Computed values

[GeF₂(H₂O)] in aqueous solution, trigonal pyramidal, singlet by B3LYP-D4/C-PCM with no outer waters → interatomic distance between bonded germanium and fluorine atoms 1.845 Å, Ge–OH2 bond length 2.155 Å